Computed values

atomic O adsorbed on diamond(100)-(2×1), with one H on each dimer atom, coverage 0.99 per nm², reacted: OH (with H from the surface, on C) / rev-vdW-DF2//r2SCAN+rVV10 (remark: not checked against measurements) / adsorption energy of the reacted state relative to the gas-phase molecule (negative if exothermic) -4.76 eV / reactive adsorption energy (against half a free O2 molecule) -1.68 eV
reaction Ru(hfac)* → Ru* + hfac* on Ru(0001), hfac: hexafluoroacetylacetonate / r2SCAN+rVV10//rev-vdW-DF2 (remark: this method puts whole depositions too far uphill) / ΔrE for separately adsorbed species -0.08 eV
Cl-doped Σ9 (221)[1-10] symmetric tilt grain boundary in fcc Ir, 1.13 solute atoms/nm² / RPBE (remark: the same calculation in r2SCAN missed its lab check) / most negative segregation energy among the sites, from the most stable site in bulk Ir (negative = attractive) -1.70 eV
BH-covered Pt(111), surface cell area 1.29 nm² / rev-vdW-DF2 / mean energy of formation per adsorbate from BH3(g) and H2(g) at 14.8 per nm² -1.72 eV